Simulation summary

Ti₄CuO₂ (Cmcm, orthorhombic) was studied in r2SCAN meta-GGA, where its density equals 5.69 g/cm³, its energy above competing phases equals 50 meV/atom, its cohesive energy equals 5.71 eV/atom and its states at Fermi level equals 0.55 per eV per atom. Within r2SCAN meta-GGA, HfCuAu (P4/nmm) is found to have a density of 14.49 g/cm³, an energy above competing phases of 102 meV/atom, a cohesive energy of 4.89 eV/atom and a states at Fermi level of 0.34 per eV per atom. K₂MgBr₄ (I4/mmm, tetragonal) was studied in r2SCAN+rVV10, where its density equals 3.15 g/cm³, its energy above competing phases equals 37 meV/atom and its cohesive energy equals 3.21 eV/atom. Ca4HfN4 (Cmcm) was studied in r2SCAN meta-GGA, where its density equals 4.29 g/cm³, its energy above competing phases equals 164 meV/atom and its cohesive energy equals 4.95 eV/atom. Within r2SCAN meta-GGA, Hf₂Zr₇InC₈Sb (R3m, rhombohedral) is found to have a density of 7.82 g/cm³, an energy above competing phases of 22 meV/atom, a cohesive energy of 7.17 eV/atom and a states at Fermi level of 0.25 per eV per atom. Within r2SCAN meta-GGA, Mn₅Rh₄Au₄Sn (Cmmm, orthorhombic) is found to have a density of 12.12 g/cm³, an energy above competing phases of 13 meV/atom, a cohesive energy of 4.34 eV/atom and a states at Fermi level of 0.28 per eV per atom. santarosaite (CuB₂O₄) was studied in r2SCAN+U, where its density equals 4.00 g/cm³ and its energy above competing phases equals -53 meV/atom. As measured, it has a density of 3.86 g/cm³ (powder). Within r2SCAN meta-GGA, Ga8Ge (Fmmm) is found to have a density of 6.41 g/cm³, an energy above competing phases of 136 meV/atom, a cohesive energy of 2.82 eV/atom and a states at Fermi level of 0.39 per eV per atom. Within r2SCAN meta-GGA, α-MnAs is found to have a density of 6.20 g/cm³, an energy above competing phases of -66 meV/atom, a cohesive energy of 3.49 eV/atom and a states at Fermi level of 0.40 per eV per atom. Measurements on it find a density of 6.18 g/cm³. Within r2SCAN meta-GGA, Ti₂Ta₂SiB₆ (P-6m2, hexagonal) is found to have a density of 8.30 g/cm³, an energy above competing phases of 63 meV/atom, a cohesive energy of 6.98 eV/atom and a states at Fermi level of 0.33 per eV per atom. V₆WSe₁₀S₄ (R3, rhombohedral) was studied in r2SCAN+rVV10, where its density equals 5.64 g/cm³, its energy above competing phases equals 42 meV/atom, its cohesive energy equals 4.54 eV/atom and its states at Fermi level equals 0.13 per eV per atom. Within r2SCAN+rVV10, Be₃SiO (C2/c, monoclinic) is found to have a density of 2.06 g/cm³, an energy above competing phases of 381 meV/atom and a cohesive energy of 4.69 eV/atom. Within r2SCAN+rVV10, NaGaSe2 (Fdd2) is found to have a density of 4.17 g/cm³ and a cohesive energy of 3.39 eV/atom. LiTaTeO₆ (P4₂nm, tetragonal) was studied in r2SCAN meta-GGA, where its density equals 6.81 g/cm³, its energy above competing phases equals -35 meV/atom and its cohesive energy equals 5.31 eV/atom. Within r2SCAN+rVV10, ZrTiSi₄(BH₄)₈F₁₆ (C222, orthorhombic) is found to have a density of 1.66 g/cm³, an energy above competing phases of 38 meV/atom and a cohesive energy of 3.91 eV/atom. Zr₇PtB₈N₂ (P-6m2, hexagonal) was studied in r2SCAN meta-GGA, where its density equals 7.48 g/cm³, its energy above competing phases equals 75 meV/atom, its cohesive energy equals 7.01 eV/atom and its states at Fermi level equals 0.20 per eV per atom.